Calculated properties

Crystal	Symmetry	Case	Theory	Remark	Result
Ba1 O3 Pt1	No. 182	-	r2SCAN meta-GGA	-	mh* (harmonic average over directions) 2.030 m_0
CdCoF5	Immm	-	HSE06 hybrid DFT	-	cell parameter a 3.826 Å; b lattice parameter 6.549 Å; length of lattice vector c 8.052 Å; calculated density 4.384 g/cc; avg. NN distance rNN 1.931 Å; minimum first-shell distance around Co 1.832 Å
Kr	Fm-3m	-	r2SCAN+D4	-	cell volume per atom 47.0 Å³ per atom
IrSnTe4	P2/m	-	SCAN	doubtful: it includes the strain energy of another functional's geometry	formation energy per atom -0.25 eV/atom
Ir1 La1 P1 Si1	No. 129	-	HSE06 hybrid DFT	-	K0 116 GPa
Nb3 Pt1 Ru4	No. 139	-	DFT (PBEsol)	-	density of states within about 0.2 eV of the Fermi energy 0.704 states/eV per atom; G_VRH 88.69 GPa; Hill-averaged Young's modulus 239.0 GPa; C11 429.3 GPa; C12 141.3 GPa; C13 221.9 GPa
Ag1 F7 In2	No. 166	-	r2SCAN meta-GGA	-	formation energy per atom -2.44 eV/atom
C4H9NO2Se	No. 2	under uniaxial strain of +1% in the [010] direction, other dimensions fixed	r2SCAN+D3(BJ)	-	strain energy Es 0.184 meV/atom; uniaxial tensile stress (negative in compression) 0.569 GPa
MnP-type IrSi	No. 62	+1.5% biaxial strain parallel to (001)	WC	-	theoretical E_gap 0.00 eV
N2 W1 Zn1	No. 194	-	DFT (PBEsol)	doubtful: the gap is so narrow that the bands may be inverted	effective mass of electrons 0.44 m_0
MgZnSe2	R3m	-	SevenNet-0 (machine-learned potential)	-	cell volume per atom 25.3 Å³ per atom
CsNaI2O6	Pm	-	HSE06 hybrid DFT	-	⟨dNN⟩ (Na site, 12-fold coordination) 3.153 Å
Cu2 Ni1 Sn4	No. 166	-	PET-OMat-S (machine-learned potential)	-	formation energy per atom -0.05 eV/atom
Cu2 S3	No. 166	-	rVV10	-	density of states within about 0.2 eV of the Fermi energy 0.668 states/eV per atom
Ag2 Sb4 Sr3 Zn2	No. 164	[1-100]–[0001] shear strain: +2.25%	HSE06 hybrid DFT	-	theoretical E_gap 0.00 eV
Ga4 Ru2 Ta1 Ti1	No. 99	-	PET-OMat-S (machine-learned potential)	-	lowest ω_opt(Γ) (< 0 if imaginary) 51.98 1/cm
Ru8 W1	No. 139	-	GFN1-xTB (tight binding)	-	cell volume per atom 14.4 Å³ per atom
Cd1 Hg2 Te4 Zn1	No. 160	-	optPBE-vdW	doubtful: it includes the strain energy of another functional's geometry	formation energy per atom -0.09 eV/atom
Mg	No. 139	-	PBEsol+D3	-	density of states within about 0.2 eV of the Fermi energy 0.425 states/eV per atom; Fermi velocity averaged over the Fermi surface 10.39 10⁵ m/s
Br5 N2 P1	No. 1	-	PET-MAD-S 1.6+D3(BJ) (machine-learned potential)	doubtful: the cell isn't fully relaxed	K0 5 GPa
As1 In2 P1	No. 123	-	DFT (PBEsol)	doubtful	Fermi velocity averaged over the Fermi surface 6.789 10⁵ m/s
Ge1 S1 Sn1 Te1	No. 6	+1.5% [010] uniaxial strain	TM	-	theoretical E_gap 0.58 eV
Al4 C1 O4	No. 36	under uniaxial strain of +1.5% in the [001] direction, other dimensions fixed	r2SCAN+D4	-	strain energy Es 1.704 meV/atom; uniaxial tensile stress (negative in compression) 3.288 GPa
Al1 As1 In1 P1	No. 156	+1.5% [1-100] uniaxial strain	r2SCAN+D3(BJ)	-	cell volume per atom 24.0 Å³ per atom